First-principles data

r2SCAN gives NaNbN2 [P63/mmc] an average volume per atom of 12.0 Å3/atom.